DFT results

Crystal	Case	Theory	Remark	Result
C at O's lattice site in an m-HfO2(010) stack between TiN(001) electrodes, excess O 7.5 nm⁻²	1.0 Å from the electrode's outer plane at interface 1, at a site bonded to 1 Hf + 1 Ti, 9.4×10¹³ per cm²	DFT-HSE06	one site in one model; the defect moves or rebonds away from this site	change in the electrode's Bader electron count caused by the defect 1.21; Q_Bader(C) 0.27 e
interstitial H in a W(001)/orthorhombic Hf0.5Zr0.5O2/W(001) stack	1.5 Å from the electrode's outer plane at interface 2, 7.5×10¹³ per cm²	DFT-PBEsol	one site in one model	change in the electrode's Bader electron count caused by the defect -0.36; Q_Bader(H) -0.54 e
interstitial oxygen in a stack of amorphous HfO2 sandwiched between Pt(111) electrodes	1.7 Å from the electrode's outer plane at interface 1, 9.9×10¹³ per cm²	DFT-r2SCAN	one site in one model; the defect moves or rebonds away from this site	change in the electrode's Bader electron count caused by the defect -0.92; closest-neighbor bond length of the O atom, to Pt 2.06 angstrom; Q_Bader(O) -1.19 e
Si on Hf's site in a stack of amorphous HfO2 between TaN(001) electrodes	2.4 Å from the electrode's outer plane at interface 1, at a site bonded to 1 N + 6 O, 8.0×10¹³ per cm²	DFT-r2SCAN	one site in one model	change in the electrode's Bader electron count caused by the defect 1.34; closest-neighbor bond length of the Si atom, to O 1.66 angstrom; Q_Bader(Si) 3.27 e
O vacancy in a stack of amorphous HfO2 and amorphous SiO2 between TiN(001) electrodes with 1.7 more O per nm²	2.1 Å from the electrode's outer plane at interface 1 (with the amorphous HfO2), at a site bonded to 2 Hf + 1 Ti, 8.6×10¹³ per cm²	DFT-HSE06	one site in one model; the defect moves or rebonds away from this site	change in the electrode's Bader electron count caused by the defect 1.22
interstitial O in a stack of monoclinic HfO2(010) between W(110) electrodes with 5.6 more O per nm²	1.3 Å from the electrode's outer plane at interface 2, 9.4×10¹³ per cm²	LAK	one site in one model	change in the electrode's Bader electron count caused by the defect -1.12; Q_Bader(O) -1.30 e
oxygen vacancy in an O-excess (6.2 nm⁻²) stack of amorphous Al2O3 between Mo(110) electrodes	1.2 Å from the electrode's outer plane at interface 1, at a site bonded to 1 Al + 3 Mo, 8.9×10¹³ per cm²	DFT-r2SCAN	one site in one model	change in the electrode's Bader electron count caused by the defect 1.06; shortest distance across the vacancy, Mo-Mo 2.59 angstrom
C interstitial in a monoclinic ZrO2(010) stack sandwiched between TiN(001) electrodes, with 5.5 more O atoms per nm²	1.3 Å from the electrode's outer plane at interface 1, 9.2×10¹³ per cm²	DFT-r2SCAN	one site in one model	change in the electrode's Bader electron count caused by the defect 1.62; closest-neighbor bond length of the C atom, to O 1.28 angstrom; Q_Bader(C) 2.04 e